Calculated properties

| Crystal | Symmetry | Method | Result |
|---|---|---|---|
| Sc2TeS2 | Immm | the study of doping limits (r²SCAN+rVV10, against HSE06's band edges) | n-type doping limit below the conduction-band bottom -0.24 eV; p-type doping limit above the valence-band top 0.40 eV; lower doping limit -0.24 eV |
| Na2Sn4O9 | P-3c1 | the study of doping limits (r²SCAN, against HSE06's band edges) | n-type doping limit below the conduction-band bottom -1.04 eV; p-type doping limit above the valence-band top 1.82 eV |
| AgCdGaTe3 | Cm | the study of doping limits (r²SCAN+rVV10, against HSE06's band edges) | n-type doping limit below the conduction-band bottom 0.16 eV; p-type doping limit above the valence-band top -0.06 eV; lower doping limit -0.06 eV |
| AgCd2GaSe4 | Cm | the study of doping limits (r²SCAN+rVV10, against HSE06's band edges) | n-type doping limit below the conduction-band bottom 0.13 eV; p-type doping limit above the valence-band top 0.20 eV; higher doping limit 0.20 eV |
| Cu2CdSnSe3S | Cm | the study of doping limits (r²SCAN, against HSE06's band edges) | n-type doping limit below the conduction-band bottom 0.053 eV; p-type doping limit above the valence-band top 0.13 eV |
| Zn4BeS5 | I-4 | the study of doping limits (r²SCAN, against HSE06's band edges) | n-type doping limit below the conduction-band bottom 0.57 eV |
| chalcopyrite copper aluminum ditelluride | - | the study of doping limits (r²SCAN+rVV10, against HSE06's band edges) | n-type doping limit below the conduction-band bottom 1.44 eV; p-type doping limit above the valence-band top -0.32 eV |
| Y3Au3Bi4 | I-43d | the study of doping limits (r²SCAN, against HSE06's band edges) | n-type doping limit below the conduction-band bottom -0.13 eV; p-type doping limit above the valence-band top -0.14 eV |
| Tb2Ti2O5S2 | I4/mmm | the study of doping limits (r²SCAN, against HSE06's band edges) | n-type doping limit below the conduction-band bottom -0.80 eV; p-type doping limit above the valence-band top 0.43 eV; lower doping limit -0.80 eV |
| Ruddlesden-Popper Sr2TiO4 | I4/mmm | the study of doping limits (r²SCAN, against HSE06's band edges) | n-type doping limit below the conduction-band bottom -1.49 eV; p-type doping limit above the valence-band top 0.93 eV |
| BiIn(BO3)2 | C2 | the study of doping limits (r²SCAN, against HSE06's band edges) | n-type doping limit below the conduction-band bottom 0.91 eV |
| YTiSbO6 | P312 | the study of doping limits (r²SCAN, against HSE06's band edges) | n-type doping limit below the conduction-band bottom 1.27 eV; p-type doping limit above the valence-band top 2.79 eV; lower doping limit 1.27 eV |
| Li2HgSnTe4 | I-42m | the study of doping limits (r²SCAN, against HSE06's band edges) | n-type doping limit below the conduction-band bottom 0.06 eV; p-type doping limit above the valence-band top 0.61 eV |
| Sr2VN3 | C2/c | the study of doping limits (r²SCAN, against HSE06's band edges) | n-type doping limit below the conduction-band bottom -0.91 eV; p-type doping limit above the valence-band top 0.46 eV; lower doping limit -0.91 eV |
| HgCd2Te3 | Cc | the study of doping limits (r²SCAN+rVV10, against HSE06's band edges) | n-type doping limit below the conduction-band bottom -0.16 eV; p-type doping limit above the valence-band top -0.24 eV |
| Mg3ZnTe4 | I-42m | the study of doping limits (r²SCAN, against HSE06's band edges) | n-type doping limit below the conduction-band bottom 0.33 eV |
| Ti9SnO20 | C2/m | the study of doping limits (r²SCAN, against HSE06's band edges) | n-type doping limit below the conduction-band bottom 0.199 eV; p-type doping limit above the valence-band top 1.43 eV |
| BaCu2S2 | Pnma | the study of doping limits (r²SCAN, against HSE06's band edges) | n-type doping limit below the conduction-band bottom 1.587 eV; p-type doping limit above the valence-band top -0.56 eV |
| Tl2SrTe2 | R-3m | the study of doping limits (r²SCAN+rVV10, against HSE06's band edges) | n-type doping limit below the conduction-band bottom 1.11 eV; p-type doping limit above the valence-band top -0.96 eV; lower doping limit -0.96 eV |
| La3Cu3Bi4 | I-43d | the study of doping limits (r²SCAN, against HSE06's band edges) | n-type doping limit below the conduction-band bottom 0.23 eV; p-type doping limit above the valence-band top -0.43 eV |
| cubic cadmium indium sulfide | - | the study of doping limits (r²SCAN+rVV10, against HSE06's band edges) | n-type doping limit below the conduction-band bottom -0.369 eV; p-type doping limit above the valence-band top 1.08 eV |
| SrAg2GeSe4 | I-4 | the study of doping limits (r²SCAN, against HSE06's band edges) | n-type doping limit below the conduction-band bottom 0.95 eV |
| SrTm2O4 | Pnma | the study of doping limits (r²SCAN, against HSE06's band edges) | n-type doping limit below the conduction-band bottom 0.29 eV; p-type doping limit above the valence-band top 0.43 eV |
| CuGa2AsTe2 | I-4m2 | the study of doping limits (r²SCAN+rVV10, against HSE06's band edges) | n-type doping limit below the conduction-band bottom 0.39 eV; p-type doping limit above the valence-band top -0.37 eV |
| spinel ZnSc2Se4 | - | the study of doping limits (r²SCAN, against HSE06's band edges) | n-type doping limit below the conduction-band bottom -0.76 eV; p-type doping limit above the valence-band top -0.20 eV; higher doping limit -0.20 eV |
| Cu4SiP8 | I41/a | the study of doping limits (r²SCAN, against HSE06's band edges) | n-type doping limit below the conduction-band bottom 0.44 eV; p-type doping limit above the valence-band top 0.20 eV; lower doping limit 0.20 eV |
| Hg4BeSe5 | I-4 | the study of doping limits (r²SCAN, against HSE06's band edges) | n-type doping limit below the conduction-band bottom -0.625 eV; p-type doping limit above the valence-band top -0.06 eV |
| Au2WO4 | P-1 | the study of doping limits (r²SCAN+rVV10, against HSE06's band edges) | n-type doping limit below the conduction-band bottom 1.69 eV; p-type doping limit above the valence-band top -1.49 eV |
| LiScTe2 | P-3m1 | the study of doping limits (r²SCAN+rVV10, against HSE06's band edges) | n-type doping limit below the conduction-band bottom -0.46 eV; p-type doping limit above the valence-band top -0.20 eV; lower doping limit -0.46 eV |
| indium monosulfide (InS) | Pnnm | the study of doping limits (r²SCAN, against HSE06's band edges) | n-type doping limit below the conduction-band bottom -0.21 eV; p-type doping limit above the valence-band top 0.36 eV |
| CuCd2GaSe4 | I-42m | the study of doping limits (r²SCAN+rVV10, against HSE06's band edges) | n-type doping limit below the conduction-band bottom 0.15 eV; p-type doping limit above the valence-band top 0.42 eV |
| Rb3BAs2 | C2/c | the study of doping limits (r²SCAN, against HSE06's band edges) | n-type doping limit below the conduction-band bottom -0.26 eV; p-type doping limit above the valence-band top -0.12 eV; lower doping limit -0.26 eV |